Simulation summary

## a 6-layer stack of BN in Ab Bc Ab Ca Bc Ca stacking, sites lettered from the bottom, anions in capitals
HSE06-D3(BJ) on r2SCAN+rVV10 geometries results
remark: not checked against measurements
Δφ (electrostatic potential in vacuum, above minus below): -127.8 mV
out-of-plane polarization P_2D (positive upward): -1.132 pC/m

## H–I bond scission of HI* to H* + I* over the Co/Si termination of CoSi2(110)
optB88-vdW//rev-vdW-DF2 results
remark: not checked against measurements
energy change of the surface reaction, each species adsorbed on its own: -1.17 eV

## indium gallium zinc oxide InGaZnO4 in P2/m, Tc substituting for Ga, Ga and Zn ordered in rows, charge 0, spin 2, about Cs symmetry, nucleus: In with 6 O at 2.15 to 2.29 Å, 3.77 Å from the atom with the most spin
PBEsol on HSE06 geometries results
remark: the isotropic part lacks core polarization
isotropic part of the ¹¹⁵In hyperfine interaction: 21.8 MHz
¹¹⁵In dipolar hyperfine coupling T (A∥ = A_iso + 2T): 0.92 MHz

## OH-terminated amorphous HfO2 (6.7 OH nm⁻²), Ru atom (in a molecule with no bond to the surface; bonded to 10 C) of intact adsorbed Ru(EtCp)2, coverage = 0.84/nm2
PBEsol ΔSCF on r2SCAN+rVV10 geometries results
remark: its lab check passed, but had no case like this; one small patch, and a learned potential made the glass; its calibration, in a metal, may not carry over; less sure for a transition metal in a compound
Ru 3d5/2 binding energy (referenced to the vacuum level of the adsorbate-free surface, calibrated to one measured line): 284.78 eV

## Ni2Al3 in P-3m1, He trapped at a vacancy of Ni, He next to 8 Al and 5 Ni
PBEsol on rescaled r2SCAN geometries results
remark: not checked against measurements; a site further from the vacancy may bind it more
vacancy trapping energy of interstitial helium neglecting zero-point energy (positive when trapping is favorable): -0.01 eV
Eb(He–vacancy) for interstitial He (positive = bound, incl. r²SCAN ZPE): -0.01 eV

## AlSb (space group F-43m) doped with 5.4×10²⁰ cm⁻³ Ge occupying 3.12% of the Sb sublattice, non-SOC calculation, ordered array of charge-neutral dopants, undoped r2SCAN+rVV10 cell parameters
TASK on r2SCAN geometries results
remark: not checked against measurements
Fermi level depth below the valence band maximum (undoped host, rigid-band approximation, same hole concentration): 0.181 eV
electronic density of states at EF from the undoped band structure, held rigid with the same number of valence band holes: 4.5e+21 per eV per cm³

## Ga-Zn-O in the amorphous phase (Ga:Zn at. ratio 1:2), O atom (bonded to 2 Ga and 1 Zn at 1.84 to 1.89 Å), non-defective cell, melt-quench realization 4
r2SCAN with semicore states results
remark: such values missed their lab check; a learned potential made the glass
¹⁷O C_Q: 4.98 MHz

## Ruddlesden-Popper Sr4Ti3O10 supercell (2 f.u.) in which Ca replaces 1 of the Sr atoms, stress-free, space group P1, the ideal Ruddlesden-Popper cell's axes a ≤ b, single domain at 0 K and fixed strain
r2SCAN+rVV10 with PBEsol's Born charges and ε∞ results
remark: this method missed its lab check; the cell is polar, so this may be a frozen ferroelectric's response
smallest principal value of the zero-frequency dielectric tensor: 40.8
intermediate principal static relative permittivity: 168
static relative permittivity εr (maximum principal value): 229

## α-Al2O3, N_i defect, total magnetic moment 0 μB for q = +3 and 1 μB for q = +2
DFT (r2SCAN) results
remark: the same atoms are lower as another defect; a lower electronic state was found; such energies were too low in their lab check
Eem for electron capture at q = +3 (vertical, if radiative): 1.54 eV
vertical photoionisation energy for hole release from charge state +3: 5.61 eV

## Si(100)-(2×1) with the dangling bond of each dimer atom saturated by H, band of the O-C stretch of CH3 bonded to O (mixed with the symmetric Hf-O stretch of O bonded to C and Hf; the higher in wavenumber of 2 such; one mode per cell) at the reacting site after the step Si-H* + Hf(OMe)4 → Si-Hf(OMe)3* + MeOH, simulation cell of 1.2 nm²
DFT (PBEsol) results
remark: the product may have lower forms
harmonic vibrational wavenumber ν̃: 1225 1/cm

## silanol-terminated SiO2(101) in the α-cristobalite structure, αOH = 4.9 OH/nm² (single silanols only), reaction O-Co(C5H5)* + H2 → O-CoH* + CpH (co-reactant's ligand exchange; following O-H* + CoCp2 → O-Co(C5H5)* + CpH; the grafted Co is bonded to one O and one OH of the surface), surface supercell of 1.63 nm²
RPBE//r2SCAN+rVV10 results
remark: r2SCAN+rVV10 missed its lab check on barriers; a spin crossing wasn't calculated; the reference surface isn't in its lowest form
Ea from the adsorbed state: 0.73 eV
energy barrier of the reverse surface reaction, from adsorbed products: 0.16 eV
maximum uphill energy along the full pathway through desorption, from any state to any later one: 1.36 eV

## NH2/NH-terminated β-Si3N4(0001) (6.0 NH2 nm⁻², 6.0 NH nm⁻²), band of the Si-N stretch of NH2 bonded to Si (2 modes per cell) at the reacting site after the step N-H* + Mo(NtBu)2(NMe2)2 → N-Mo(NtBu)2(NMe2)* + HNMe2, simulation cell of 1.5 nm²
DFT (PBEsol) results
remark: not checked against measurements; the product may have lower forms; rough, from few k-points
in-plane IR intensity per cell (x + y): 280 km/mol

## clean GaN(10-10), reaction AsH3(g) → AsH2* + H* (dissociative adsorption; AsH2 goes to the Ga atom and H to the N atom) at two top atoms that face each other across a trough (bare Ga and bare N), 1.32 nm² cell
ωB97M-V//r2SCAN+rVV10 results
remark: r2SCAN+rVV10 missed its lab check on barriers
Ea from the adsorbed state: 0.35 eV
TS energy vs. separated reactants: -0.51 eV
reverse activation barrier Ea(rev): 1.53 eV

## monoclinic ZrO2 in P21/c, Ti on Zr's site next to interstitial O, charge -1, spin 1/2, about C1 symmetry, nucleus: Ti with 7 O at 1.84 to 2.61 Å, part of the defect, 3.64 Å from the atom with the most spin
hybrid DFT (HSE06) results
remark: this charge is never the stable one
N↑ − N↓ in the atom's Voronoi cell: -0.001 electrons
d-projected spin magnetization within the atom's PAW sphere: -0.001 electrons

## TiN(111), with a full layer of O in the places of the next N, and H on one O in three, band of the antisymmetric Si-C stretch of CH3 bonded to Si (mixed with the rock of CH3 bonded to Si; 2 modes per cell) at the reacting site after the step O-H* + SiMe3(NMe2) → O-SiMe3* + HNMe2, 0.9 nm² cell
rev-vdW-DF2 results
remark: an idealized termination; the product may have lower forms
d_avg of the bonds involved in the stretching mode: 1.873 Å

## P42/mnm bct ZnO (100) film, free-standing, 6 cation layers, planes indexed in a 5.5 × 5.5 × 3.3 Å lattice, (2×1) surface mesh, loading of 2 HF/36 Å² on each face
one-shot HSE06 on r2SCAN+rVV10 orbitals and geometries results
remark: not checked against measurements; sensitive to the arrangement of H; the k-mesh can miss a band edge
ionisation potential averaged over the two faces: 8.26 eV
mean electron affinity of the two faces: 5.35 eV
calculated bandgap (counting any surface states): 2.91 eV

## amorphous 3:1:1 indium-gallium-zinc oxide, In atom (bonded to 6 O; to 5 O without the defect; 2.55 Å from the defect) at interstitial H (charge +1; as a hydroxyl; nearest metals In at 2.3 Å, In at 2.6 Å, In at 2.7 Å, In at 2.9 Å and In at 3.3 Å)
HSE06 on r2SCAN geometries results
remark: such values missed their lab check, which had only other elements; a learned potential made the glass; includes a lasting rearrangement of the glass
¹¹⁵In nuclear quadrupole coupling constant (C_Q): 197 MHz

## AlN, Sb_N defect, charge +3, spin 3/2, about C3v symmetry, nucleus: Al with 4 N at 1.84 to 1.96 Å and 1 Al at 2.55 Å, 4.62 Å from the atom with the most spin, mean of 3 alike
hybrid DFT (HSE06) results
remark: the ground state is unsure
²⁷Al CQ: -10.4 MHz
asymmetry parameter of the electric-field-gradient (EFG) tensor: 0.87
N↑ − N↓ in the atom's Voronoi cell: 0.011 electrons
spin-up minus spin-down s occupation in the atom's PAW sphere: 0.001 electrons
p-orbital spin population in the atom's PAW sphere: 0.005 electrons
d-projected spin magnetization within the atom's PAW sphere: 0.003 electrons

## aqueous conversion of [In(C5H7O2)2(H2O)2]⁺ (octahedral, singlet, ligand bound by 4 carbonyl O) to [In(C5H7O2)2(H2O)3]⁺ (pentagonal bipyramidal, singlet, ligand bound by 4 carbonyl O), balanced by liquid water; ligand, in any protonation state: acetylacetonate
ωB97M-V/SMD//B3LYP-D4 with 12 explicit outer waters and a learned potential's vibrations results
remark: not checked against measurements; unsure by about 10 kJ/mol
Gibbs energy change under standard-state conditions at 25 °C: 16.0 kJ mol⁻¹

## amorphous In-Ga-Zn oxide (In:Ga:Zn = 4:1:1), In atom (bonded to 6 O; 3.79 Å from the defect) at an O vacancy holding one H (charge -1; as H on metal; the missing O was bonded to 4 In; nearest metals In at 1.9 Å, In at 1.9 Å, In at 2.2 Å, In at 2.7 Å and In at 3.9 Å)
HSE06 on r2SCAN geometries results
remark: such values missed their lab check, which had only other elements; a learned potential made the glass; it may ionize in a larger cell; metals trap two of the electrons, and in HSE06 such forms are almost never as stable as charge +1
¹¹⁵In nuclear quadrupole coupling constant (C_Q): 213 MHz

## Al(N(CH3)2)Cl adsorbed on Al-terminated NiAl(100)
optB88-vdW//rev-vdW-DF2 results
remark: the same calculation in rev-vdW-DF2 missed its lab check
energy of formation from Al(s), CH4(g), NH3(g), HCl(g) and H2(g): -1.99 eV

## tetragonal TiPbO3, Ir_Pb defect
r2SCAN with HSE06 band edges results
remark: spin-orbit coupling matters here, and is left out; less sure for a partly filled d or f shell; the host's gap is unsure
ε(0/-1) − Ev: 1.28 eV
Ec − ε(0/-1): 1.78 eV

## polar orthorhombic (Pca21) ZrO2 with In on 6.25% of the cation sites and compensating vacancies on 1.56% of the O sites, (001) film at +2% biaxial strain, one quasi-random Zr30In2O63 cell, uniform polarization reversal with the polar and spacer layers swapping roles
DFT (LDA) results
remark: not checked against measurements
end-point energy difference of the switching path (final minus initial) at fixed dopant arrangement: 6.6 meV per formula unit
half the switched polarization along c: 47.0 μC/cm2

## hydroxylated MgO(111) substrate with 13.1 × 10¹⁴ bridging OH groups/cm², reacted WF6 (split into F5OW (with O from the slab, with no bond to the surface) and F (on Mg)), coverage = 1.09/nm2
r2SCAN on r2SCAN+rVV10 geometries results
remark: other products may be lower
change in vacuum level on adsorption (after minus before): 3.30 eV

## rutile SnO2, Ta_Sn–v_Sn pair, charge -2, spin 1/2, about C1 symmetry, nucleus: Ta with 6 O at 1.82 to 2.15 Å, part of the defect, 5.03 Å from the atom with the most spin
hybrid DFT (HSE06) results
N↑ − N↓ in the atom's Voronoi cell: 0.000 electrons

## Al3Ru2 in I4/mmm, bound Br–vacancy pair, with the vacancy on the Al site,, symmetry-distinct Al site of lowest energy, 5 Br–Ru and 5 Br–Al contacts, vacancy creation included, Br via conversion of HBr to H2, elemental Al reservoir
PBEsol on rescaled r2SCAN geometries results
remark: not checked against measurements
energy of solution ΔE_sol (ZPE not included): 3.25 eV
solution energy including r2SCAN zero-point energy: 3.26 eV

## amorphous 5:1:6 indium-gallium-zinc oxide, O atom (bonded to 2 In and 2 Zn; 3.40 Å from the defect) at an O vacancy holding one H (charge +1; as H on metal; the missing O was bonded to 2 In and 2 Zn; nearest metals In at 1.8 Å, In at 2.1 Å, Zn at 2.4 Å, Zn at 2.7 Å and Zn at 2.9 Å)
LAK on r2SCAN geometries results
remark: such values missed their lab check; a learned potential made the glass; includes a lasting rearrangement of the glass
¹⁷O C_Q: 2.17 MHz

## O adsorbed at 14.4 per nm² on Cl-terminated Ge(111) (one Cl on each top Ge), cell area 1.25 nm²
r2SCAN+rVV10 results
remark: a rebuilt layer, which a real surface needn't reach; from a provisional projection
initial-state average ICOHP of the back bonds to Ge left unbroken, for surface Ge that gains 4 added O neighbors: -5.24 eV
average back-bond ICOHP to Ge after surface modification (unbroken bonds, surface Ge with 4 added O): -5.51 eV

## adsorbate-free Al(111), band of the Ru-C stretch of CH2 bonded to C and Ru (mixed with the skeletal bend at C bonded to three C and Ru; the lower in wavenumber of 2 such; one mode per cell) at the reacting site after the step Ru(dmbd)(CO)3 → Ru(dmbd)(CO)2* + CO* (dmbd = 2,3-dimethylbutadiene), simulation cell of 1.1 nm²
r2SCAN+rVV10 results
remark: such values missed their lab check in r2SCAN+rVV10; the product may have lower forms
harmonic vibrational wavenumber ν̃: 318 1/cm
harmonic frequency of the deuterated isotopologue (D replacing H): 301 1/cm

## gas-phase dissociation LaCl2(NMe2)⁺ → LaCl2 + NMe2⁺ (rearranged)
ωB97M-V//ωB97X-D3(BJ) results
remark: not checked against measurements
ΔE_diss(0 K): 1.94 eV

## WC in P-6m2, B trapped at a vacancy of C, B next to 6 W and 2 C
r2SCAN+rVV10 on rescaled r2SCAN geometries results
remark: not checked against measurements
vacancy trapping energy of interstitial boron neglecting zero-point energy (positive when trapping is favorable): 2.62 eV
Eb(B–vacancy) for interstitial B (positive = bound, incl. r²SCAN ZPE): 2.62 eV

## C in Fd-3m, B_C–v_C pair, total magnetic moment 2 μB for q = -1 and 1 μB for q = -2
r2SCAN + one-dimensional multiphonon theory with HSE06 coupling results
remark: the pair isn't bound at some charges; from an extrapolated curve; other routes probably dominate; such values missed their lab check badly, and real capture can be far faster
electron capture cross section by direct multiphonon emission at 300 K for the defect in charge state -1: 1e-20 cm²